Simulation summary

Calculations on Al2O6SrTi (I-42m) with PBEsol yield a hole mass (harmonic mean over directions) of 1.008 m_e.
Calculations on Ga2SeS (P63mc) (-1.5% biaxial strain in the (0001) plane) with r2SCAN+D3(BJ) yield a strain normal to the (0001) plane of 0.724 %.
With r²SCAN, we obtain for Fe2Si2Zr (I4/mmm) a calculated band gap of 0.00 eV.
Calculations on BaO6SnZr2 (Pmm2) (-0.5% biaxial strain in the (001) plane) with r²SCAN yield a volume of 14.7 Å³ per atom.
With rev-vdW-DF2, we obtain for BiGe2SbTe5 (R3m) (-0.8% biaxial strain in the (0001) plane) an energy relative to the unstrained cell of 1.149 meV/atom and a mean in-plane stress, positive in tension of -0.649 GPa.
Calculations on N8PbSi5 (R-3m) with mBJ yield a calculated band gap of 2.02 eV.
With GW (G0W0@PBEsol), we obtain for O6SnSr2Ti (P4mm) a calculated band gap of 5.17 eV.
Calculations on FeSi-type AlPt (at 9 GPa) with PBE (remark: doubtful) yield a density of states within about 0.2 eV of the Fermi level of 0.155 states/eV per atom.